crystal	space group	system	theory	result
trigonal TaNb2CN2	P3m1, trigonal	-	r²SCAN	lattice parameter along the a axis 3.002 Å; lattice constant c 16.59 Å
rhombohedral Mg2Cd2Se3Te(11-20) surface	R3m, rhombohedral	slab thickness = 4.3 Å	HSE	electron affinity (EA) 3.20 eV